Within RPBE on r2SCAN+rVV10 geometries, a ferroelectric Pca2_1 ZrO2(001) film sandwiched between Ti-terminated TiN(111) electrodes under short-circuit conditions (8 cation planes thick, rock-salt TiN strained to fit the film, abrupt single-domain model, polarization counted from cubic fluorite, with 1/2 O added for each outermost cation at its top interface, polarized toward the top interface) (remark: not checked against measurements; includes any change in the interface's reconstruction) is found to have an oxidation energy of the stoichiometric interface (relative to O2 at 0 K, uncorrected) of -4.88 eV per O added.
a shorted MFM stack of RuAl(110)/o-Hf0.5Zr0.5O2(001) (Pca21)/RuAl(110) (8 cation planes thick, ordered alloy, CsCl-type RuAl strained to fit the film, abrupt single-domain model, polarization counted from cubic fluorite, with 1/2 O added for each outermost cation at its top interface, polarized away from the top interface) was studied in PBEsol on r2SCAN+rVV10 geometries (remark: not checked against measurements; includes any change in the interface's reconstruction), where its oxidation energy of the stoichiometric interface (relative to O2 at 0 K, uncorrected) equals -3.32 eV per O added.